{"formula": "unsupported 6-cation-layer (100) slab cleaved from ferroelectric o-HfO2 (Pca21)", "case": "polar axis c, 1×2 cell, bare, doped with 1 Ti for Hf per 51 Å² cell, dopants in the outermost cation layer", "xc": "r²SCAN on r²SCAN+rVV10 geometries", "remark": "not checked against measurements", "solution energy (taking up rutile TiO2 and giving off monoclinic HfO2) [eV per Ti]": -0.671, "change on doping in the vacuum-level step (face near the dopants minus far face) [eV]": 0.83}